DFT results

With DFT (r2SCAN), we obtain for the (110) surface of Rb2HgSnTe4 (space group I-42m) (remark: may be polar) a surface energy of 0.41 J/m2.
Calculations on a (110)-oriented surface of PdSe2I6 (space group P-1, no. 2) with r2SCAN+rVV10 yield a surface energy of 0.22 J/m2.
Calculations on a (110)-oriented surface of CaPbAl4O8 (space group Imm2, no. 44) with DFT (r2SCAN) yield a surface energy of 1.44 J/m2.
With r2SCAN+rVV10, we obtain for the (101) surface of AgCuZnGeTe4 (space group I-4) (remark: may be polar) a surface energy of 0.52 J/m2.